Au4 Mo1 Te4 (space group No. 194) by r²SCAN+rVV10 => density 10.69 g/cm³, energy above competing phases 192 meV/atom, cohesive energy 3.42 eV/atom, states at Fermi level 0.38 per eV per atom
Ge1 Hf2 O2 (space group No. 194) by r²SCAN => net magnetic moment 0.00 μB per atom
LiHfMnH6 (space group F-43m) by r²SCAN => volume 6.9 Å³ per atom
rocksaline MgWN2 by AFQMC on the volume (against r²SCAN) => correction by AFQMC to the volume -0.2 %
Fe6SiP2 (space group P-6) by r²SCAN => net magnetic moment 1.28 μB per atom
Co1 Zn1 Zr3 (space group No. 99) by r²SCAN => density 7.07 g/cm³, energy above competing phases 11 meV/atom, cohesive energy 4.90 eV/atom, states at Fermi level 0.53 per eV per atom
O4 W1 Zr1 (space group No. 13) by r²SCAN => net magnetic moment 0.00 μB per atom
I2 O1 Pb2 (space group No. 12) by DD-r²SCANH with spin-orbit coupling => excess of the least direct gap over the band gap by DD-r2SCANH 0.06 eV
Cu3 O4 Zn1 (space group No. 115) by r²SCAN => density 6.02 g/cm³, energy above competing phases 33 meV/atom, cohesive energy 4.02 eV/atom
Br2 Co1 (space group No. 122) by r²SCAN+rVV10 => net magnetic moment 0.00 μB per atom
Co1 Te5 Zn3 (space group No. 4) by r²SCAN+rVV10 => volume 26.6 Å³ per atom
S5 Zn3 Zr1 (space group No. 31), spin polarisation off by r²SCAN+rVV10 => formation energy -1.23 eV per atom